Q: What does LDA give for calcium and hafnium co-doped AlN, hexagonal BN-like polymorph with planarity enforced, 16.7% and 16.7% of cation sites respectively (-2% biaxial strain relative to the wurtzite phase's (0001) plane, one Al32Ca8Hf8N48 SQS cell) (remark: not checked against measurements)?
A: The a-axis lattice constant is 3.212 angstrom and the cell parameter c is 4.658 angstrom.

Q: What does GGA-PBEsol give for rock salt-type AlN:Be,Sn (4.17% Be, 4.17% Sn, relative to all cations) (cell and ions relaxed to zero stress, single Al44Be2Sn2N48 SQS cell) (remark: not checked against measurements)?
A: The a-axis lattice constant is 4.071 angstrom.

Task: estimate the LDA result for layered hexagonal (held flat) GaN with Mg on 16.7% of the cation sites and Sn on 16.7% of the cation sites (stress-free, one quasi-random Ga32Mg8Sn8N48 cell) (remark: not checked against measurements).
Answer: a-axis lattice constant 3.387 angstrom and cell parameter c 4.620 angstrom

Q: What does LDA give for SrZrO3 perovskite with 2 N on O sites and 1 oxygen vacancy per 8 f.u. (lowest-energy config. found, stress = 0, SG P1, pseudocubic a ≤ b ≤ c) (remark: not checked against measurements)?
A: The a-axis lattice constant is 4.051 angstrom, the b-axis lattice constant is 4.063 angstrom, the unit-cell edge length c is 4.081 angstrom, the formula unit volume Vfu is 67.17 Å³, the ⟨B–X–B⟩ angle (B = octahedral cation, X = bridging anion) is 155.2 ° and the max. cell-angle deviation from 90° is 0.4 °.

Task: estimate the LDA result for layered hexagonal (held flat) AlN with Mg on 16.7% of the cation sites and Zr on 16.7% of the cation sites (clamped to the wurtzite phase's (0001) plane at -1% biaxial strain, one quasi-random Al32Mg8Zr8N48 cell) (remark: not checked against measurements).
Answer: a-axis lattice constant 3.194 angstrom and cell parameter c 4.524 angstrom

Task: estimate the GGA-PBEsol result for perovskite SrZrO3 with 1 Na for Sr and 1 F for O in 8 formula units (lowest arrangement found, stress-free, space group Pm, pseudocubic axes a ≤ b ≤ c) (remark: not checked against measurements).
Answer: a-axis lattice constant 4.082 angstrom, b-axis lattice constant 4.085 angstrom, unit-cell edge length c 4.090 angstrom, formula unit volume Vfu 68.21 Å³, ⟨B–X–B⟩ angle (B = octahedral cation, X = bridging anion) 154.8 ° and max. cell-angle deviation from 90° 0.6 °

Q: What does r2SCAN+rVV10 give for Hf-site-substituted SrHfO3 in the perovskite structure (6 Sn per 8 f.u.) (single SQS realization in space group P-1, no external stress, a ≤ b ≤ c in the pseudocubic frame) (remark: not checked against measurements)?
A: The a-axis lattice constant is 4.041 angstrom, the b-axis lattice constant is 4.047 angstrom, the unit-cell edge length c is 4.054 angstrom, the formula unit volume Vfu is 66.30 Å³, the ⟨B–X–B⟩ angle (B = octahedral cation, X = bridging anion) is 158.3 ° and the max. cell-angle deviation from 90° is 0.1 °.

Task: estimate the r2SCAN+rVV10 result for Ruddlesden-Popper Sr4Ti3O10 with 2 Ba for Sr in 2 formula units (lowest arrangement found, stress-free, space group Cm, the ideal Ruddlesden-Popper cell's axes a ≤ b) (remark: not checked against measurements).
Answer: a-axis lattice constant 3.922 angstrom, b-axis lattice constant 3.922 angstrom, unit-cell edge length c 28.249 angstrom, formula unit volume Vfu 217.31 Å³ and ⟨B–X–B⟩ angle (B = octahedral cation, X = bridging anion) 178.4 °

Q: What does LDA give for Al0.67Sc0.33N:Ti,C (layered hexagonal, planarity enforced, Ti = 8.33% of cations, C = 8.33% of anions) (cell and ions relaxed to zero stress, single Al28Sc16Ti4C4N44 SQS cell) (remark: not checked against measurements)?
A: The a-axis lattice constant is 3.429 angstrom and the cell parameter c is 4.258 angstrom.

Task: estimate the r2SCAN+rVV10 result for polar orthorhombic HfO2 (space group 29) with cation-site Sc at 12.5% and compensating O vacancies on 3.12% of the O sublattice ((001)-oriented film at 0% biaxial strain, single Hf28Sc4O62 special quasirandom structure) (remark: not checked against measurements).
Answer: a-axis lattice constant 5.204 angstrom, b lattice parameter 5.030 angstrom and cell parameter c 5.055 angstrom

Q: What does r²SCAN give for rock salt-type ZnO:Mn (8.33% of cations) (cell and ions relaxed to zero stress, single Zn44Mn4O48 SQS cell) (remark: not checked against measurements)?
A: The a-axis lattice constant is 4.281 angstrom.

Q: What does r²SCAN give for ZnO:Be (25 cat%), layered hexagonal structure with the layers fixed flat (+1% biaxial strain relative to the wurtzite phase's (0001) plane, one Zn36Be12O48 SQS cell) (remark: not checked against measurements)?
A: The a-axis lattice constant is 3.128 angstrom and the cell parameter c is 4.950 angstrom.

Task: estimate the r²SCAN result for GaN:In (16.7 cat%), layered hexagonal structure with the layers fixed flat (-3% biaxial strain relative to the wurtzite phase's (0001) plane, one Ga40In8N48 SQS cell) (remark: not checked against measurements).
Answer: a-axis lattice constant 3.147 angstrom and cell parameter c 6.053 angstrom

Q: What does GGA-PBEsol give for Pca2₁ HfO2 with Ca on 6.25% and Ta on 12.5% of the cation sites (cell and ions relaxed to zero stress, single Hf26Ta4Ca2O64 SQS cell) (remark: not checked against measurements)?
A: The a-axis lattice constant is 5.229 angstrom, the b lattice parameter is 5.014 angstrom and the cell parameter c is 5.060 angstrom.

Task: estimate the r2SCAN+rVV10 result for rock salt-type ZnS:Ca (33.3% of cations) (cell and ions relaxed to zero stress, single Zn32Ca16S48 SQS cell) (remark: not checked against measurements).
Answer: a-axis lattice constant 5.348 angstrom

Task: estimate the GGA-PBEsol result for sphalerite-type AlN with Mg and Ge occupying 8.33% and 8.33% of the cation sublattice, respectively (cell and ions relaxed to zero stress, single Al40Mg4Ge4N48 SQS cell) (remark: not checked against measurements).
Answer: a-axis lattice constant 4.407 angstrom